Computed values

| compound | symmetry | system | theory | remark | result |
|---|---|---|---|---|---|
| Sr4BaO5(010) slab | C2/m | 3.7 Å film | r²SCAN+D4 | - | surface energy 0.96 J/m2 |
| Mo2CaO4 | Cmcm | O_{i} (q = 0) defect, 42-atom cell, from the pure elements | AM05 | doubtful: it includes the strain energy of another functional's geometry | formation energy -1.35 eV |